Calculated properties

Calculations on Al(iPr-amd)Cl adsorbed on Al/Cu-terminated η2-CuAl(001) (axes b < c < a) (iPr-amd: N,N'-diisopropylacetamidinate) with rev-vdW-DF2 yield a sum of net atomic Bader charges over the adsorbate of -1.11 e, a work function shift on adsorption at 1 adsorbate per 1.48 nm² of -0.27 eV and a highest harmonic vibrational frequency of the adsorbate of 3040 1/cm. Calculations on CH$_2$CH$_2$OH on Mo(110) with 3.6 preadsorbed PF$_3$ per nm² (1.12 nm² surface supercell) with rev-vdW-DF2 yield a sum of net atomic Bader charges over the adsorbate of -0.39 e, a Δφ on adsorption of -0.30 eV and a highest harmonic vibrational frequency of the adsorbate of 3501 1/cm. Calculations on Si$_2$Cl$_6$ on Co/Si-terminated CoSi(100) + 0.6 iPr-dad/nm² precoverage (1.56 nm² cell, iPr-dad: 1,4-diisopropyl-1,4-diazabutadiene) with rev-vdW-DF2 (remark: an adsorbed state may be short-lived) yield a sum of net atomic Bader charges over the adsorbate of -0.78 e, a Δφ on adsorption of 0.51 eV and a highest harmonic vibrational frequency of the adsorbate of 536 1/cm. With rev-vdW-DF2, we obtain for SiHCl$_3$ on Ni/Si-terminated NiSi(111) + 1.3 iPr-amd/nm² precoverage (1.54 nm² cell, iPr-amd: N,N'-diisopropylacetamidinate) a sum of net atomic Bader charges over the adsorbate of -0.06 e, a Δφ on adsorption of 0.23 eV and a highest harmonic vibrational frequency of the adsorbate of 2218 1/cm. With r2SCAN+rVV10, we obtain for WF$_6$ on GaN(10-10) with full OH coverage of the top Ga atoms and full H coverage of the top N atoms (one per atom) (molecular adsorption, coverage 1.01 nm⁻²) (remark: at best metastable, as a reacted form is lower in r2SCAN+rVV10; a bond of the surface opens) an adsorbate charge state from Bader charge analysis (net charge, electron gain negative) of -0.50 e and a shift in the local vacuum level above the surface upon adsorption of 1.52 eV. Calculations on HBr adsorbed on InP(100)-(2×2), ending in P dimers with one H each (coverage 0.72 per nm², intact) with r2SCAN+rVV10 (remark: at best metastable, as a reacted form is lower in r2SCAN+rVV10) yield an adsorbate charge state from Bader charge analysis (net charge, electron gain negative) of -0.16 e and a shift in the local vacuum level above the surface upon adsorption of 0.18 eV. With rev-vdW-DF2, we obtain for the CH$_3$CCHC/Rh(100) adsorption system a sum of net atomic Bader charges over the adsorbate of -0.41 e, a work function shift on adsorption at 1 adsorbate per 1.16 nm² of -0.56 eV and a highest harmonic vibrational frequency of the adsorbate of 2997 1/cm. Calculations on the cyclic adsorbate cyclo[CCH$_2$CH$_2$CHCHCHCH$_2$CH] on an Ir(100) slab with rev-vdW-DF2 yield a sum of net atomic Bader charges over the adsorbate of -0.09 e, a work function shift on adsorption at 1 adsorbate per 1.19 nm² of -1.28 eV and a highest harmonic vibrational frequency of the adsorbate of 2991 1/cm. Calculations on H/TaSi$_2$(10-12) (adatom, Si-terminated surface, preadsorbed Cl at 5.2 nm⁻²) (1.53 nm² surface supercell) with rev-vdW-DF2 yield a sum of net atomic Bader charges over the adsorbate of -0.61 e, a Δφ on adsorption of 0.07 eV and a highest harmonic vibrational frequency of the adsorbate of 1984 1/cm. Calculations on Zr(cyclo[C(CH3)CHCCHCH])(MeCp) adsorbed on Al-terminated D023-ZrAl3(110) with rev-vdW-DF2 (remark: an adsorbate's ring lies on the surface, and has nearly left its metal) yield a sum of net atomic Bader charges over the adsorbate of -0.48 e, a work function shift on adsorption at 1 adsorbate per 2.45 nm² of -0.32 eV and a highest harmonic vibrational frequency of the adsorbate of 3143 1/cm. With r2SCAN+rVV10, we obtain for AlEt3 adsorbed on bare bixbyite In2O3(111) (molecular adsorption, coverage 0.56 nm⁻²) (remark: at best metastable, as a reacted form is lower in r2SCAN+rVV10) an adsorbate charge state from Bader charge analysis (net charge, electron gain negative) of 0.20 e and a shift in the local vacuum level above the surface upon adsorption of -0.12 eV. With rev-vdW-DF2, we obtain for CH$_3$ adsorbed on the Al-terminated Al$_3$Ta(110) surface precovered with 17.2 Al atoms/nm² (1.4 nm² surface supercell) (remark: the surface itself rearranges) a sum of net atomic Bader charges over the adsorbate of -0.72 e, a Δφ on adsorption of 0.06 eV and a highest harmonic vibrational frequency of the adsorbate of 3002 1/cm. Calculations on H$_2$ on Al-terminated Al$_3$Ti(110) with a preadsorbed CH$_3$ density of 8.6 × 10¹⁴ cm⁻² (1.4 nm² surface supercell) with rev-vdW-DF2 (remark: the layer has a lower arrangement that the search missed; the layer is metastable) yield a sum of net atomic Bader charges over the adsorbate of 0.00 e, a Δφ on adsorption of -0.01 eV and a highest harmonic vibrational frequency of the adsorbate of 4281 1/cm. With rev-vdW-DF2, we obtain for CH$_3$O* on cod-precovered Ru(0001) (1.3 cod/nm²) (1.59 nm² cell, cod: 1,5-cyclooctadiene) a sum of net atomic Bader charges over the adsorbate of -0.51 e, a Δφ on adsorption of -0.20 eV and a highest harmonic vibrational frequency of the adsorbate of 2985 1/cm. Calculations on the cyclic adsorbate cyclo[C(O)CH$_2$CH$_2$CCHCH$_2$CH$_2$CH] on a Pt(111) slab with rev-vdW-DF2 yield a sum of net atomic Bader charges over the adsorbate of -0.08 e, a work function shift on adsorption at 1 adsorbate per 1.29 nm² of -1.27 eV and a highest harmonic vibrational frequency of the adsorbate of 3019 1/cm. With rev-vdW-DF2, we obtain for SiHCl3 adsorbed on Si-terminated tetragonal MoSi2(112) precovered with 3.6 (Cp) per nm² (1.65 nm² surface supercell) (remark: the search may have missed a lower arrangement of the layer) a sum of net atomic Bader charges over the adsorbate of -0.01 e, a Δφ on adsorption of 0.13 eV and a highest harmonic vibrational frequency of the adsorbate of 2227 1/cm. With rev-vdW-DF2, we obtain for adsorbed Si$_3$H$_8$ on the Ni-terminated δ-phase Ni$_2$Si(100) slab (lattice parameters b < a < c) with a preadsorbed PF$_3$ coverage of 2.9 nm⁻² (1.05 nm² surface supercell) (remark: the layer rearranges into a higher form than its reference, and a lower one may exist; an adsorbate has partly split; it may split as it lands) a sum of net atomic Bader charges over the adsorbate of 0.31 e, a Δφ on adsorption of -0.15 eV and a highest harmonic vibrational frequency of the adsorbate of 2145 1/cm. With rev-vdW-DF2, we obtain for I/CoSi$_2$(111) (adatom, Si-terminated surface, preadsorbed Co at 5.4 nm⁻²) (1.12 nm² surface supercell) a sum of net atomic Bader charges over the adsorbate of -0.22 e, a Δφ on adsorption of -0.05 eV and a highest harmonic vibrational frequency of the adsorbate of 95 1/cm. With rev-vdW-DF2, we obtain for atomic I on NbSi$_2$(10-12), Si termination, precovered by 9.8 Si per nm² (1.53 nm² surface supercell) a sum of net atomic Bader charges over the adsorbate of -0.42 e, a Δφ on adsorption of 0.00 eV and a highest harmonic vibrational frequency of the adsorbate of 126 1/cm. With r2SCAN+rVV10, we obtain for SF$_6$ on aminated m-HfO$_2$(001) (3.8 bridging NH$_2$ and 3.8 bridging OH per nm²) (molecular adsorption, coverage 0.95 nm⁻²) (remark: the surface is metastable, as it has a lower form) an adsorbate charge state from Bader charge analysis (net charge, electron gain negative) of -0.03 e and a shift in the local vacuum level above the surface upon adsorption of -0.12 eV. With r2SCAN+rVV10, we obtain for dicobalt hexacarbonyl tert-butylacetylene adsorbed on bare GaAs(110) (molecular adsorption, coverage 0.74 nm⁻²) an adsorbate charge state from Bader charge analysis (net charge, electron gain negative) of -0.09 e and a shift in the local vacuum level above the surface upon adsorption of 0.00 eV. With rev-vdW-DF2, we obtain for H$_2$ adsorbed on Al-terminated γ-TiAl(110) precovered with 7.3 I per nm² (1.37 nm² surface supercell) (remark: the surface itself rearranges; the layer rearranges into a lower form than its reference; an adsorbed state may be short-lived; the search may have missed a lower arrangement of the layer; may include a further rebuilding of the surface) a sum of net atomic Bader charges over the adsorbate of -0.01 e, a Δφ on adsorption of 0.00 eV and a highest harmonic vibrational frequency of the adsorbate of 4278 1/cm. With rev-vdW-DF2, we obtain for SiH$_2$I$_2$ adsorbed on the Si-terminated (112) surface of tetragonal WSi$_2$ precovered with Si at 14.5 nm⁻² (1.24 nm² surface supercell) (remark: the surface itself rearranges; the layer rearranges into a lower form than its reference; an adsorbed state may be short-lived; the search may have missed a lower arrangement of the layer) a sum of net atomic Bader charges over the adsorbate of -0.02 e, a Δφ on adsorption of -0.06 eV and a highest harmonic vibrational frequency of the adsorbate of 2180 1/cm. Calculations on C2H4 adsorbed on Ge(100)-(2×1), with one OH and one H on each dimer, and every OH on the same side of the row (coverage 0.78 per nm², intact) with r2SCAN+rVV10 (remark: at best metastable, as a reacted form is lower in r2SCAN+rVV10) yield an adsorbate charge state from Bader charge analysis (net charge, electron gain negative) of 0.03 e and a shift in the local vacuum level above the surface upon adsorption of -0.10 eV.